compound, system, functional, minimum Mn-Al distance [angstrom], minimum Mn-Ru distance [angstrom], Bader charge of the Mn solute [e], solute-induced expansion normal to the boundary (relative to the clean boundary) [angstrom], Mn solute magnetic moment [μ_B]
Mn-decorated Σ9 [1-10] (221) symmetrical tilt GB in CsCl-type RuAl (Mn on Ru sites), 1.25 solute atoms per nm², DFT (r2SCAN), 2.63, 2.70, 0.33, 0.01, 3.52